Formula & Symmetry & Functional & Remark & Net moment [μB/atom] \\
\hline
FeLiO₉P₃ & P1 & r2SCAN+U & the magnetic order is undecided & 0.00 \\
SrNi4O8 & R-3m & r2SCAN+U & - & 0.00 \\